Simulation summary

Pt2NiTe3, film, in (100) orientation,, approximately 8 Å thick, indexed in the unit cell of the ordered structure; PBEsol; density of states within about 0.2 eV of the Fermi level 0.527 states/eV per atom